Computed values

[r2SCAN] trigonal In2 Ta1 Ti3 (P-3m1): resistivity times mean free path, ρλ (along c) = 22.94 10⁻¹⁶ Ω m²